Computed values

formula, space group, system, theory, remark, result
hcp Ru(0001) / Ca-terminated CrB-type CaSi(010) junction, -, "stacking listed from the bottom, 6:2 coincidence supercell, up to 2% strain, close-packed rows aligned", PBEsol, the same calculation in r2SCAN missed its lab check; an idealized interface; a lower structure may exist, work of adhesion between lower ruthenium and upper CaSi 2.59 J/m2
a free-standing (001) film of 6 cation layers cut from tetragonal (P42/nmc) Hf0.5Zr0.5O2, -, "indexed on a 3.6 × 3.6 × 5.2 Å cell, Hf and Zr in alternate planes, with 1 NH3 taken up on each face per 26 Å² cell", LDA on r2SCAN+rVV10 geometries, "not checked against measurements; the film left that phase as it relaxed, and what it became depends on the search", "surface excess energy per unit area relative to the parent crystal and gaseous NH3 at 0 K, averaged over both sides 0.510 J/m2; energy measured from the monoclinic (P21/c) bulk and a reservoir of free NH3 at 0 K 220.4 meV per cation; binding energy per adsorbed NH3 relative to the pristine film (negative for favorable binding) -1.911 eV"
monoclinic ZrO2, "P2_1/c, #14", "vacancy–vacancy defect pair (VO–VZr), S = 1/2 center of charge -3 and roughly C1 symmetry, on the O site coordinated by 3 Zr at 2.09 Å on average", HSE06, -, net spin magnetization summed over all O sites 0.28 electrons; net spin magnetization summed over all Zr sites 0.72 electrons
"aqueous conversion of [In(C3H2O4)(H2O)4]⁺ (octahedral, singlet, ligand bound by 2 carboxyl O) to [In(C3H2O4)(H2O)5]⁺ (capped trigonal prismatic, singlet, ligand bound by 2 carboxyl O)", -, "balanced by liquid water; ligand, in any protonation state: malonate", PBE0-D3(BJ)/SMD//B3LYP-D4 with no outer waters, not checked against measurements, ΔG°(25 °C) 20.0 kJ mol⁻¹
"process e⁻ + SiH2(OH) → SiH2⁻ + OH (DEA, gas phase)", -, -, ωB97M-V//ωB97X-D3(BJ), not checked against measurements, thermochemical onset at 0 K 3.14 eV
OH⁻ attack in aqueous solution that breaks the Si–Si bond of SiH-Si at a (111)-type corner of a ten-atom silicon cage passivated with hydrogen, -, "microsolvated by 3 additional H2O, c(etchant) = 1 mol/L, direct path without an adduct", PBE0-D3(BJ)/SMD//B3LYP-D4, this method missed its lab check, "Gibbs free energy of the reactant complex relative to the separated reactants at 25 °C 29.2 kJ mol⁻¹; first-step activation free energy measured from the separated reactants (Si–O formation with Si–Si scission and H transfer, 25 °C) 69.2 kJ mol⁻¹; Gibbs free energy of the intermediate (bond cleaved, new group on the central atom) relative to the separated reactants at 25 °C 32.1 kJ mol⁻¹; TS2 free energy referenced to the free reactants (H-transfer step, T = 25 °C) 58.7 kJ mol⁻¹; free energy of the product complex with respect to the isolated reactants at 25 °C -27.0 kJ mol⁻¹"
electron-induced loss of a singly charged hydrogen cation from gas-phase C2H5I leaving neutral CH2ICH2 and 2 free electrons, -, parent molecule: iodoethane, r2SCAN-D4//ωB97X-D3(BJ), -, thermochemical onset at 0 K 17.41 eV
a Ga vacancy near the interface of Al2O3 on GaN(0001), -, "0.8 Å into the GaN from interface 1, the Ga face, (0001), of GaN against Al2O3, at a site bonded to 3 N + 1 O", HSE06, one site in one model; the defect moves or rebonds away from this site; includes a wider rearrangement of the stack; not converged with the cell's size; this method missed its lab check, defect level above the GaN VBM for a change of charge from +4 to +3 with atoms frozen in the initial-state geometry 1.00 eV; E_relax after vertical transition (+4 → +3) 0.78 eV; defect level above the GaN VBM for a change of charge from +3 to +4 with atoms frozen in the initial-state geometry -0.59 eV; E_relax after vertical transition (+3 → +4) 0.81 eV; mass-weighted structural difference between the equilibrium geometries in charge states +4 and +3 2.6 amu^½ Å
uncharged aqueous species [Ge(H2PO4)(OH)3(H2O)], -, "trigonal bipyramidal, singlet, ligand bound by 1 phosphoryl O, protonated at phosphoryl O ×2; ligand, in any protonation state: phosphate", ωB97M-V/SMD//B3LYP-D4 with 12 explicit outer waters, -, combined IAO charge of all outer-sphere H2O molecules 0.38 e
gaseous InF(NMe2)2, -, -, ωB97M-V//r2SCAN+rVV10, only r2SCAN+rVV10 has a lab check's verdict, "energy of dimerization per dimer, negative for a bound dimer -2.42 eV"
Cl substituting for Si at the metastable form of the coincidence interface of tetragonal MoSi2(110) with O-terminated α-quartz SiO2(0001), -, "one solute atom per 1.59 nm², with SiO2 strained 4.4% and 4% to fit a 9:7 surface-cell match at 19° rotation", r2SCAN, "not checked against measurements; an idealized interface, with no sites tried inside the SiO2; the partner has distorted; the clean interface may be only metastable; the host has moments that may be an artifact; the conductor would break within itself first; the fracture surfaces are metastable; the bare oxygen-rich face may have a lower form", "E_FS^seg, bulk MoSi2 substitutional site to MoSi2 fracture surface (negative if bound) -6.80 eV"
4H-SiC, -, "Ir substituting for C (IrC), 4H structure, k site of the C sublattice, defect charge +1", PBEsol, "from a small supercell, whose images affect the defect strongly", smallest eigenvalue of the on-site force-constant matrix of Ir 27.7 eV/Å²; intermediate principal value of the onsite force-constant tensor Φ_ii of the iridium atom 27.7 eV/Å²; Ir self-force constant along the stiffest principal axis 28.2 eV/Å²
C vacancy near the SiO2/4H-SiC(0001) and (000-1) interfaces, -, "1.3 Å deep in 4H-SiC from interface 1, SiO2 on the (0001) Si face, 4-fold Si-coordinated site", HISS, one site in one model; a metastable level in HSE06; includes a wider rearrangement of the stack; the same calculation in HSE06 missed its lab check, thermodynamic transition level ε(0/-1) relative to the 4H-SiC valence band maximum 3.43 eV
the reaction Ta(CH3O)3(NH3)* → Ta(CH3O)3* + NH3* on N-terminated ε-TaN(10-11), -, -, rev-vdW-DF2, this method puts whole depositions too far uphill, ΔE_rxn (species adsorbed separately) -0.73 eV
Cu2CaP2, "I4/mmm, #139", r2SCAN-relaxed structure, HSE06, -, average carrier speed at the Fermi level 5.04 ×10⁵ m/s
amorphous HfO2 on amorphous In2O3, -, O atom (bonded to 3 Hf at 2.06 to 2.21 Å; 1.4 Å into the amorphous HfO2 from the interface) in a stack, PBEsol ΔSCF on HSE06 geometries, atoms' shifts narrowly missed their lab check; one small model of the interface; includes this model's interface dipole, "ΔE_B(O 1s) referenced to the average line position inside the a-In2O3 layer 0.22 eV; O 1s BE shift due to initial-state effects, relative to the average BE inside the a-In2O3 layer -0.17 eV; final-state screening component of the O 1s XPS shift from the mean line in the bulk-like region of the amorphous In2O3 0.39 eV"
"polar orthorhombic (Pca2_1) ZrO2, Al on 6.25% of cation sites, Ge on 3.12% of cation sites, compensating O vacancies on 1.56% of O sites", -, "stress-free, single Zr29Al2GeO63 special quasirandom structure, collective polarization reversal through the Pbcm intermediate with oxygen crossing the cation planes", r2SCAN+rVV10, not checked against measurements; the polar phase is strongly distorted, "polarisation switching barrier 151.5 meV per formula unit; energy offset of the reversed-polarization state from the starting state, without dopant migration 17.2 meV per formula unit; ½ΔP on switching, c-axis component 81.8 μC cm⁻²"
polar orthorhombic (Pca21) Hf0.5Zr0.5O2 with Nb on 12.5% of the cation sites and compensating vacancies on 3.12% of the cation sites, -, "stress-free, one quasi-random Zr14Hf13Nb4O64 cell, uniform polarization reversal with the polar and spacer layers swapping roles", r2SCAN, not checked against measurements, "polarisation switching barrier 49.0 meV per formula unit; energy offset of the reversed-polarization state from the starting state, without dopant migration 11.8 meV per formula unit; ½ΔP on switching, c-axis component 53.1 μC cm⁻²"
Rh, "Fm-3m, #225", "interstitial N at the dislocation whose line lies at 60° to its 1/2⟨110⟩ Burgers vector, Burgers vector b = 1/2⟨110⟩, ξ = ⟨110⟩, glide on (111), linear defect density of 1 per 8.0 Å", PBEsol, the same calculation in r2SCAN missed its lab check in other metals, "E_b to the dislocation, positive if attractive 1.02 eV"
the gas-phase reaction Ni(iPrCp)2 → Ni(iPrCp) + iPrCp, -, -, ωB97M-V//PBE0-D3(BJ), not checked against measurements, "reaction enthalpy for bond cleavage at 298 K 340.6 kJ mol⁻¹; ΔG (298 K, 1 bar) 277 kJ mol⁻¹; ΔG (500 K, 1 bar) 233 kJ mol⁻¹; ΔG (700 K, 1 bar) 188 kJ mol⁻¹"
a 4-atom Pd cluster on Ru(0001), -, "lowest form found, unreacted with the surface", PBEsol, "the same calculation in r2SCAN+rVV10 missed its lab check; a larger cell may hold a lower, longer shape", "energy released per atom when isolated adatoms aggregate into the cluster (positive if exothermic) 0.28 eV; single-atom removal energy, referenced to an isolated adatom on the surface 0.42 eV; per-atom energy with the bulk metal as zero 0.05 eV; binding energy per atom relative to free atoms (positive = bound) 4.39 eV; reaction energy for dissociation into adsorbed fragments of 2 and 2 atoms 0.63 eV"
electron-induced loss of a singly charged oxygen cation from gas-phase PO(OH)2 leaving neutral P(OH)2 and 2 free electrons, -, -, ωB97M-V//ωB97X-D3(BJ), not checked against measurements, thermochemical onset at 0 K 19.12 eV
gas-phase reaction Ga(Me-amd) → Ga + Me-amd, -, "Me-amd: N,N'-dimethylacetamidinato", r2SCAN-D4//PBE0-D3(BJ), not checked against measurements, reaction enthalpy for bond cleavage at 298 K 341.3 kJ mol⁻¹
"missing O atom with F added, near the boundary of amorphous Al2O3 on amorphous InGaZnO4", -, distance from interface 1 into the amorphous InGaZnO4: 2.4 Å, HSE06, one site in one model; not checked against measurements, "binding energy E_b referenced to an isolated F atom, positive for a bound state, with the defect charge unchanged at +1 5.96 eV"